mBEEF run on ZrNbRu (space group I4mm), on the lattice of TaNbRu finished: electronic DOS in a window of about ±0.2 eV centered on the Fermi energy = 0.450 states/eV per atom, Fermi velocity averaged over the Fermi surface = 6.139 10⁵ m/s